Calculated properties

Crystal  Symmetry  Method  Remark  Result
TaRh₂Ni  I4/mmm  LDA  doubtful: it includes the strain energy of another functional's geometry  formation energy -0.4 eV per atom
Ca4MnHgO6  C2/m  TASK  -  calculated band gap 1.0 eV